DFT results

Within r²SCAN, F_i in amorphous InGaZnO4 (charge -1, as a fluoride ion, with F bonded to Zn at 1.98 Å, In at 2.23 Å, Zn at 2.36 Å, Zn at 2.39 Å) (remark: a learned potential made the glass) is found to have a highest harmonic wavenumber of the defect's atoms, with the host held of 374 cm-1 and a Bader charge of that F of -0.80 e.